First-principles data

Compound	Method	Shortest interatomic distance across the interface [Å]
film of cubic aluminum antimonide (100) on tetragonal zinc tin antimonide (100), fit 3	r²SCAN+rVV10	2.65